Simulation summary

Compound, Symmetry, Case, Theory, Remark, Result
Ni3In2Bi, P6/mmm, P6/mmm order with 33% unlike pairs, MACE-MPA-0 (machine-learned potential), -, "GH 33.91 GPa; Hill-averaged Young's modulus 89.22 GPa; largest normal-mode wavenumber at the simulation cell's Brillouin-zone center 212.5 cm⁻¹; ν (Hill average) 0.316; speed of sound (longitudinal, polycrystalline) 3.702 km s⁻¹; isotropic aggregate VS 1.922 km s⁻¹"
AgCo4Cu3, No. 8, on the lattice of Ir3Co4Ag, GGA-PBEsol, -, average nearest-neighbor distance 2.488 angstrom; mean bond length between the Cu site and its 12 nearest neighbours 2.654 angstrom
Ag2ZnSiSe2Te2, C2, -, HSE12, -, theoretical lowest direct bandgap 1.508 eV
CoFeSn2Zr2, No. 90, -, GGA-PBEsol, -, N(E) within ~0.4 eV of EF 0.706 states/eV per atom; spin polarization ratio near the Fermi energy -27.92 %; largest local spin magnetic moment μ_spin 1.233 Bohr magnetons
Ge2W, No. 139, +2.4% biaxial strain in the (001) plane, GGA-PBEsol, -, N(E) within ~0.2 eV of EF 0.259 states/eV per atom; mean Fermi speed 4.219 10⁵ m/s; E(ε) − E(0) 21.46 meV/atom; average in-plane stress (tensile positive) 9.315 GPa
F6Fr2Ni, No. 225, -, MN12-SX, -, theoretical lowest direct bandgap 5.101 eV; median of the energy distribution of optical transitions 14.79 eV
AgIn2LiTe4, No. 1, -, AM05, doubtful: it includes the strain energy of another functional's geometry, total energy with respect to the I-4-ordered phase 32.40 meV/atom
NbSi4Ti, No. 12, +3% biaxial strain in the (001) plane, WC, -, N(E) within ~0.4 eV of EF 0.454 states/eV per atom